Simulation summary

| compound | space group | system | method | remark | result |
|---|---|---|---|---|---|
| amorphous In-Ga mixed oxide with a molar In-to-Ga ratio of 1:1 | - | Ga atom (bonded to 4 O; 2.72 Å from the defect) at an O vacancy holding one H (charge +1; as H on metal; the missing O was bonded to 1 In and 2 Ga; nearest metals Ga at 1.8 Å, In at 2.0 Å, Ga at 2.7 Å, Ga at 3.0 Å and In at 3.2 Å) | HSE06 on r2SCAN geometries | such values missed their lab check; a learned potential made the glass | quadrupole coupling C_Q of ⁷¹Ga -27.0 MHz |
| α-Ga2O3 | - | boron substitutional on oxygen, chemical potentials referenced to the elemental phases | rev-vdW-DF2 with HSE06 band edges | not checked against measurements | formation energy with Fermi level in mid gap 1.89 eV; most stable charge with Fermi level in mid gap 3 e |
| amorphous In-Zn mixed oxide with a molar In-to-Zn ratio of 2:1 | - | interstitial H (charge 0; with a neutral H atom or a hole on O) | r2SCAN | not checked against measurements; a learned potential made the glass; such forms are almost never the stable ones; most sites ionize in HSE06 | standard deviation of the whole ESR pattern from In, Ga and H hyperfine splittings (mean over 4 sites) 21.0 mT; standard deviation of the whole ESR pattern from In, Ga and H hyperfine splittings (lowest of 4 sites) 16.9 mT; standard deviation of the whole ESR pattern from In, Ga and H hyperfine splittings (highest of 4 sites) 28.3 mT; scatter (1σ) of the standard deviation of the whole ESR pattern from In, Ga and H hyperfine splittings (over 4 sites) 5.1 mT |
| bare TiSi2 (C54) (001) | - | reaction Hf(NMe2)4 → C8H23HfN4* + H* (by C-H scission; Hf(NMe2)4 = tetrakis(dimethylamido)hafnium) at a full inhibitor layer of butanethiol (bound by BuSH → C4H9S* + H*; 5.1 per nm²), surface cell area 1.57 nm² | optB88-vdW//r2SCAN+rVV10 | not checked against measurements; a higher saddle may lie on the way; an unconfirmed saddle; the slab has a lower form | transition-state energy (relative to the separated reactants) 2.53 eV; activation barrier (from the adsorbed state) 3.31 eV; shift of the transition-state energy by the inhibitor (inhibited less uninhibited surface, each at its best site) 4.83 eV |
| the gas-phase dissociation Sn(O2CH) → Sn + O2CH | - | - | ωB97M-V//ωB97X-D3(BJ) | not checked against measurements; an atom's spin-orbit lowering may be too small | bond dissociation energy at 0 K 4.15 eV |
| InGaZnO4 in a low-density amorphous state at 4.75 g/cm³ | - | Ga atom (bonded to 4 O at 1.81 to 1.86 Å), quenched, defect-free, sample ID 4 | LAK on r2SCAN geometries | such values missed their lab check; a learned potential made the glass | quadrupole coupling C_Q of ⁷¹Ga 17.9 MHz |
| Cl-doped Σ3 (112)[1-10] symmetric tilt grain boundary of fcc Ir | - | 1 solute atom per 0.72 nm² | r2SCAN | only its sign was checked against measurements | Rice-Wang change in the work of separation per solute atom (negative if embrittling) (solute at its most stable site on either fracture surface) -5.34 eV; change in the work of separation per area (solute at its most stable site on either fracture surface) -1.18 J/m² |
| RuAl | #221 | randomly placed Al vacancies, 2.8 defects per 100 lattice sites, i.e. 6% of the Al sublattice | PBEsol | run without spin, though such a defect may be magnetic | density of states at the Fermi level 0.84 states/(eV atom) |
| CO adsorbed on amorphous Si3N4 with 4.3 NH2 and 4.3 NH per nm² | - | molecular adsorbate, areal density 0.86 nm⁻² | rev-vdW-DF2//r2SCAN+rVV10 | not checked against measurements; one small patch, and a learned potential made the glass; the surface is metastable, as it has a lower form; at best metastable, as a reacted form is lower in r2SCAN+rVV10 | adsorption energy (negative if bound) -0.22 eV |
| rutile TiO2 supercell (16 formula units) containing 2 interstitial H plus 1 Be substituting for Ti | - | most stable configuration found, fully relaxed cell, P1 symmetry, parent rutile axes a ≤ b, monodomain response at 0 K and fixed strain | PBEsol | the same calculation in r2SCAN+rVV10 missed its lab check; the rutile cell is partly reconstructed; the rutile cell can't hold a distortion that may lower it; the cell is polar, so this may be a frozen ferroelectric's response; undoped rutile TiO2 comes out much too soft | permittivity between fields of ±1 MV/cm (along c) 219; polarization induced by 1 MV/cm (along c, in the stiffer sense) 18.02 μC/cm²; energy density stored at 1 MV/cm (along c, in the stiffer sense) 7.93 J/cm³; polarization induced by 1 MV/cm (along c, in the softer sense) 20.57 μC/cm²; energy density stored at 1 MV/cm (along c, in the softer sense) 8.87 J/cm³ |
| Ru(PhEt)(chd) adsorbed on Ru(0001) | - | PhEt: ethylbenzene, chd: 1,3-cyclohexadiene | rev-vdW-DF2 | this method missed its lab check | adsorption energy (negative if bound) -1.94 eV; formation energy (against Ru(s), CH4(g) and H2(g)) 12.90 eV |
| clean c-TaN(100) with a distorted structure | - | surface N atom (bonded to 4 Ta, and to B of the adsorbate; 0.2 Å above the adsorbate-free surface's top heavy atom) beside reacted B2H6 (rearranged), 0.65 nm⁻² coverage | RPBE ΔSCF on r2SCAN+rVV10 geometries | its lab check passed, but had no case like this; the thin slab distorts; the surface is metastable, as it has a lower form; the slab is probably too thin, so it may be 0.4 eV off; other products may be lower | core-level N 1s binding energy (from the Fermi level, calibrated to one measured line) 398.29 eV; core-level N 1s binding-energy shift (relative to the substrate's own line) -0.16 eV |
| free-standing 1T-SnS2 monolayer with C at the Sn site | - | - | HSE06 | such sites, shapes and spins missed their lab check | net spin moment (charge -2) 0.0 μB; distance from the C atom to its nearest neighbour, S (charge -2) 1.71 Å; Bader charge of the C atom (charge -2) -0.53 e |
| clean W(110) | - | reaction Mo(CO)6 → Mo(CO)5* + CO* at a full inhibitor layer of hexanethiol (bound by HexSH → C6H13S* + ½ H2; 6.1 per nm²), less one molecule per cell,, 1.48 nm² supercell, gas pressure 10 Pa | transition-state theory on rev-vdW-DF2//r2SCAN+rVV10 | not checked against measurements; a lower path may exist; from a constrained structure, not a true saddle; the reference layer relaxed to a lower form; the top may be a constrained point on the way into the layer; with estimated vibrations | log10 of the net rate per site in s⁻¹, ignoring competing reactions (150 °C) -38.3; log10 of the net rate per site in s⁻¹, ignoring competing reactions (250 °C) -31.4; log10 of the net rate per site in s⁻¹, ignoring competing reactions (350 °C) -26.7 |
| gas-phase reaction Al(OiPr)3 → Al(OiPr)2 + OiPr | - | - | ωB97M(2)//PBE0-D3(BJ) | not checked against measurements | bond dissociation enthalpy at 298 K 485.6 kJ/mol |
| TiCuGe | #62 | r2SCAN cell and atomic positions, with c > a > b | r2SCAN + spin-orbit coupling | - | mean Fermi velocity 2.52 ×10⁵ m/s |
| 4H-SiC | P63mc | N on C's site next to a vacancy of Si, 4H polytype, charge 0, spin 3/2, on the hexagonal site of C and the quasi-cubic site of Si, about Cs symmetry, nucleus: Si with 4 C at 1.85 to 1.89 Å, 1.85 Å from the atom with the most spin, mean of 4 alike | r2SCAN on HSE06 geometries | a state with opposed spins is lower; not HSE06's ground state; the isotropic part lacks core polarization | isotropic ²⁹Si hyperfine coupling a 11.0 MHz; axial ²⁹Si hyperfine coupling b (A∥ = a + 2b) 0.26 MHz |
| amorphous SiO2 with 4.1 OH per nm² | - | band of the O-H stretch of hydrogen-bonded OH bonded to Si (the lower in wavenumber of 2 such; one mode per cell) at the reacting site before the step O-H* + Hf(NEtMe)4 → O-Hf(NEtMe)3* + HNEtMe, 1.5 nm² cell | r2SCAN+rVV10 | one small patch, and a learned potential made the glass | mean length of the stretching bonds 0.978 Å; Cartesian force constant between the bond's two atoms (along the bond) 41.0 eV/Å²; hydrogen-bond length from H to O 1.68 Å |
| polar orthorhombic (Pca21) Hf0.5Zr0.5O2 | - | (011) film at +2% biaxial strain, one quasi-random Hf16Zr16O64 cell, single domain, axis 1 the long one and 3 along the polarization as counted from fluorite | PBEsol | not checked against measurements | piezoelectric constant e33 -1.66 C/m²; piezoelectric constant e31 -2.74 C/m²; piezoelectric constant e32 -1.97 C/m²; piezoelectric constant e15 -0.52 C/m²; piezoelectric constant e24 0.65 C/m² |
| gas-phase dissociation NbEtF4⁺ → NbF4⁺ + C2H5 | - | - | ωB97M-V//ωB97X-D3(BJ) | not checked against measurements | dissociation energy at 0 K 1.08 eV |
| dissociative electron attachment to gas-phase CrO2 yielding CrO⁻ + O | - | - | PBE0-D3(BJ)//ωB97X-D3(BJ) | not checked against measurements; a ground state's spin is unsure | thermochemical threshold energy at 0 K 3.78 eV |
| P63mc phase of ZnO incorporating 2.6×10²¹ Sr atoms per cm³ in place of 6.25% of its Zn atoms | - | periodic dopant array, charge state q = 0, cell fixed to the undoped r2SCAN lattice, local symmetry 3m | r2SCAN | not checked against measurements | mean nearest-neighbor distance of Sr 2.272 Å; shortest nearest-neighbor distance of Sr 2.255 Å; longest nearest-neighbor distance of Sr 2.322 Å; displacement of Sr from the lattice site 0.18 Å; mean nearest-neighbor distance of the replaced atom in the undoped host 1.973 Å |
| a-In–Ga–Zn–O with cation ratio In:Ga:Zn = 2:1:1 | - | O atom (neighbours In at 2.09 Å (which has 5 O), In at 2.13 Å (4 O), In at 2.29 Å (6 O), In at 2.30 Å (6 O); 2.55 Å from the defect) at an O vacancy (charge +2; the missing O was bonded to 3 In; nearest metals In at 2.2 Å, In at 2.5 Å, Ga at 2.7 Å, Zn at 2.7 Å and Zn at 2.8 Å) | r2SCAN | such values missed their lab check; a learned potential made the glass; includes a lasting rearrangement of the glass | quadrupole coupling C_Q of ¹⁷O -2.34 MHz; field-gradient asymmetry η 0.52 |
| isolated Sr⁰–Hg⁰ atom pair | - | for the lowest-energy unrestricted determinant found | scalar-relativistic r2SCAN | - | net number of unpaired spins (2.4 Å apart) 2; net number of unpaired spins (2.6 Å apart) 0.00; net number of unpaired spins (2.8 Å apart) 0.00; net number of unpaired spins (3 Å apart) 0.00; net number of unpaired spins (3.25 Å apart) 0.00; net number of unpaired spins (3.5 Å apart) 0.00 |
| zircon (ZrSiO4) | - | vacant zirconium site, charge +1, spin 1/2, about C1 symmetry, nucleus: Zr with 8 O at 2.00 to 2.38 Å, 2.38 Å from the atom with the most spin | PBEsol on HSE06 geometries | the state is in doubt; the sign means little, as η is near 1 | quadrupole coupling eQVzz/h of ⁹¹Zr -37.2 MHz |
| amorphous In-Ga-Zn oxide (In:Ga:Zn = 1:3:6) | - | O atom (neighbours Ga at 1.88 Å (which has 4 O), Zn at 2.00 Å (3 O), Zn at 2.05 Å (4 O), Zn at 2.38 Å (5 O); 2.46 Å from the defect) at an O vacancy (charge +1; the missing O was bonded to 1 Ga and 3 Zn; nearest metals Zn at 1.7 Å, Zn at 1.9 Å, Zn at 2.2 Å, Zn at 2.9 Å and Ga at 2.9 Å) | r2SCAN | a learned potential made the glass; this form is never the stable one in HSE06 | net s spin on the atom (in its PAW sphere) 0.004 electrons; net p spin on the atom (in its PAW sphere) 0.029 electrons |
| freestanding HfO2 membrane with (210) faces and 5 cation layers, derived from the antipolar orthorhombic Pbca polymorph | - | Miller indices referred to a 10.0 × 5.2 × 5.0 Å cell, clean surface | r2SCAN+rVV10 | not checked against measurements | mean bond length of O bound to 2 cations (at the face with the lower vacuum level) 1.99 Å; mean Bader charge of O bound to 2 cations (at the face with the lower vacuum level) -1.25 e; mean bond length of O bound to 3 cations (at the face with the lower vacuum level) 2.10 Å; mean Bader charge of O bound to 3 cations (at the face with the lower vacuum level) -1.31 e |
| non-crystalline In2O3 | - | O atom (bonded to 4 In; 3.36 Å from the defect) at an O vacancy holding one H (charge +1; as H on metal; the missing O was bonded to 3 In; nearest metals In at 2.0 Å, In at 2.2 Å, In at 2.5 Å, In at 3.2 Å and In at 3.7 Å) | r2SCAN | such values missed their lab check; a learned potential made the glass | quadrupole coupling C_Q of ¹⁷O -1.90 MHz; field-gradient asymmetry η 0.60 |
| a free-standing (101) film of 8 cation layers cut from polar orthorhombic (Pca21) ZrO2 | - | polar axis c, at +1.5% biaxial strain, bare | r2SCAN on r2SCAN+rVV10 geometries | not checked against measurements; it may have no barrier to the lower form; only metastable | vacuum level at the polarization's positive face minus that at its negative face -1.28 eV |
| diamond cubic Si | #227 | monovacancy paired with a chlorine interstitial defect, spin magnetic moments of 1 and 0 μB in charge states +2 and +1, respectively | HISS | may be a broken-symmetry spin state | mass-weighted displacement ΔQ between the charge states (+2/+1) 2.43 amu^½ Å; largest displacement of an atom between the charge states (+2/+1) 0.36 Å |
| Au2Be | I4/mmm | - | PBEsol | - | lattice constant a 2.8986 Å; lattice constant c 9.9947 Å |
| cubic diamond (C) | - | aluminum at a substitutional site paired with oxygen at a substitutional site, lowest formation energy configuration for each q | HSE06 | - | lowest principal value of the elastic dipole (positive if it expands the crystal) (charge -1, Fermi level at the valence band top) 10.4 eV; middle principal value of the elastic dipole (positive if it expands the crystal) (charge -1, Fermi level at the valence band top) 28.3 eV; highest principal value of the elastic dipole (positive if it expands the crystal) (charge -1, Fermi level at the valence band top) 60.0 eV |